| Formula | Space group | System | Theory | Remark | Magnetic moment [μB per atom] |
|---|---|---|---|---|---|
| MnPd2Pb | Fm-3m | +1.2% biaxial strain in the (001) plane | DFT-LDA | - | 1.05 |
| CrV3 | P4/mmm | on the lattice of Ta3Cr | optPBE-vdW | doubtful | 0.11 |
| CdFeRhSc | F-43m | - | r2SCAN+rVV10 | - | 0.60 |
| Y2TiIn2 | Immm | on the lattice of Y2ScIn2 | DFT-LDA | - | 0.24 |